Calculated properties

MnRhCoSi in F-43m, -3% biaxial strain in the (001) plane
functional: PBEsol
magnetic moment: 1.19 μ_B/atom

MnAu3 in Pm-3m
functional: SCAN+rVV10
remark: not the ground state
magnetic moment: 1.16 μ_B/atom